Computed values

We ran PET-OMat-S (machine-learned potential) on NiIn4 [No. 88] and found that its elastic constant C44 is 14.84 GPa, its Poisson's ratio (Hill average) is 0.340, its longitudinal speed of sound in a polycrystal is 3.147 km/s, its transverse speed of sound in a polycrystal is 1.550 km/s and its elastic Debye temperature is 181.4 K.
We ran MACE-MPA-0 (machine-learned potential) on MgP2O6 [No. 162] (using the MgAs2O6 cell parameters) and found that its elastic constant C44 is 38.61 GPa, its Poisson's ratio (Hill average) is 0.167, its longitudinal speed of sound in a polycrystal is 6.766 km/s, its transverse speed of sound in a polycrystal is 4.279 km/s and its elastic Debye temperature is 639.6 K.
We ran PET-OMAD-S (machine-learned potential) on Mg6InAl [P4/mmm] and found that its elastic constant C44 is 23.29 GPa, its Poisson's ratio (Hill average) is 0.279, its longitudinal speed of sound in a polycrystal is 4.938 km/s, its transverse speed of sound in a polycrystal is 2.736 km/s and its elastic Debye temperature is 327.6 K.
We ran LDA on Heusler TiCu2Al and found that its elastic constant C44 is 115.2 GPa, its Poisson's ratio (Hill average) is 0.319, its longitudinal speed of sound in a polycrystal is 6.218 km/s, its transverse speed of sound in a polycrystal is 3.209 km/s and its elastic Debye temperature is 457.8 K.
We ran PET-OMat-S (machine-learned potential) on TaPt2Al3 [No. 123] and found that its elastic constant C44 is 80.64 GPa, its Poisson's ratio (Hill average) is 0.386, its longitudinal speed of sound in a polycrystal is 4.395 km/s, its transverse speed of sound in a polycrystal is 1.897 km/s and its elastic Debye temperature is 256.4 K.
We ran r²SCAN on LiMgPdPb [No. 216] and found that its elastic constant C44 is 51.21 GPa, its Poisson's ratio (Hill average) is 0.317, its longitudinal speed of sound in a polycrystal is 3.672 km/s, its transverse speed of sound in a polycrystal is 1.902 km/s and its elastic Debye temperature is 242.1 K.
We ran SevenNet-l3i5 (machine-learned potential) on Eu2HgSeTe2 [No. 139] and found that its elastic constant C44 is 9.36 GPa, its Poisson's ratio (Hill average) is 0.307, its longitudinal speed of sound in a polycrystal is 2.747 km/s, its transverse speed of sound in a polycrystal is 1.449 km/s and its elastic Debye temperature is 150.4 K.
When Ag6HgGa [No. 123] is calculated with PET-MAD-S 1.6 (machine-learned potential), the elastic constant C44 is 32.22 GPa, the Poisson's ratio (Hill average) is 0.377, the longitudinal speed of sound in a polycrystal is 3.190 km/s, the transverse speed of sound in a polycrystal is 1.416 km/s and the elastic Debye temperature is 182.8 K.